Ba2GeSe2S2 [P21/m] by DFT (r2SCAN) => formation energy -1.64 eV per atom